Computed values

Within r2SCAN+rVV10, amorphous In<sub>0.62</sub>Zn<sub>0.24</sub>Si<sub>0.14</sub>O<sub>1.45</sub> (remark: a learned potential made the glass) is found to have a density of 5.993 g/cm³, a Young's modulus of 107 GPa, a mean coordination of the cations of 5.06, a mean bond length of 2.069 Å and a formation energy of -1.93 eV/atom.

Within r2SCAN+rVV10, amorphous Ge32Sb12In5Se51 (remark: a learned potential made the glass) is found to have a density of 5.015 g/cm³, a Young's modulus of 28.0 GPa, a mean coordination of 2.98, a mean bond length of 2.553 Å and a formation energy of -0.174 eV/atom.

amorphous SiSrO<sub>x</sub>N<sub>y</sub> (Si:Sr = 72:28, O:N = 87:13) was studied in r2SCAN+rVV10 (remark: a learned potential made the glass), where its density equals 3.054 g/cm³, its Young's modulus equals 68.9 GPa, its mean coordination of the cations equals 4.72, its mean bond length equals 2.015 Å and its formation energy equals -2.82 eV/atom.

Within r2SCAN+rVV10, amorphous AlSiHfO<sub>x</sub>N<sub>y</sub> (Al:Si:Hf = 42:35:23, O:N = 77:23) (remark: a learned potential made the glass) is found to have a density of 4.574 g/cm³, a Young's modulus of 136 GPa, a mean coordination of the cations of 4.61, a mean bond length of 1.864 Å and a formation energy of -2.73 eV/atom.